- CuMg2GaSe4 (I-42m): HSE06, with r²SCAN's spin-orbit correction computed band gap in the photodiode 2.19 eV
- BaZn$_2$(BO$_3$)$_2$ (P2$_1$2$_1$2$_1$, orthorhombic): HSE06, with r²SCAN's spin-orbit correction computed band gap in the photodiode 5.20 eV
- trigonal yttrium oxide fluoride: HSE06, with r²SCAN's spin-orbit correction computed band gap in the photodiode 6.64 eV
- PbS$_3$ (P2$_1$/m, monoclinic), wavelength: 400, thickness: 2500, diameter: 30, bias: 5, gap: HSE06, bands: semilocal: HSE06, with r²SCAN's spin-orbit correction computed band gap in the photodiode 1.18 eV
- Si$_2$BP (I-42d, tetragonal): HSE06, without spin-orbit coupling computed band gap in the photodiode 0.94 eV
- Na2CdGe2S6 (Cc): HSE06, with r²SCAN's spin-orbit correction computed band gap in the photodiode 3.45 eV
- scheelite-type sodium technetate(VII): HSE06, with r²SCAN's spin-orbit correction computed band gap in the photodiode 4.20 eV
- K$_3$Ag(SCN)$_4$ (P2$_1$/c, monoclinic): HSE06, with r²SCAN's spin-orbit correction computed band gap in the photodiode 4.82 eV
- AgMgGaTe$_3$ (Cm, monoclinic): HSE06, with r²SCAN's spin-orbit correction computed band gap in the photodiode 0.96 eV
- NaAsS$_2$ (P2$_1$/c, monoclinic): HSE06, with r²SCAN's spin-orbit correction computed band gap in the photodiode 2.06 eV
- C3A (Ca$_3$Al$_2$O$_6$) (I4/mmm, tetragonal): HSE06, without spin-orbit coupling computed band gap in the photodiode 4.21 eV
- SbSe$_2$ (C2/m, monoclinic): HSE06, with r²SCAN's spin-orbit correction computed band gap in the photodiode 1.11 eV
- Na$_2$HgSnSe$_4$ (I-4, tetragonal), wavelength: 470, thickness: 500, diameter: 20, bias: 1.2, gap: HSE06, bands: semilocal, electron mobility: 150: HSE06, with r²SCAN's spin-orbit correction (remark: with an input set by hand) computed band gap in the photodiode 1.88 eV
- cubic barium zirconium oxide: HSE06, with r²SCAN's spin-orbit correction computed band gap in the photodiode 4.66 eV
- Na2Sn(BO3)2 (R-3): HSE06, with r²SCAN's spin-orbit correction computed band gap in the photodiode 5.29 eV
- CaBiSe2Br (C2/m), wavelength: 355, thickness: 2000, diameter: 80, bias: 5, gap: HSE06, bands: semilocal, electron mobility: 30: HSE06, with r²SCAN's spin-orbit correction (remark: with an input set by hand) computed band gap in the photodiode 1.78 eV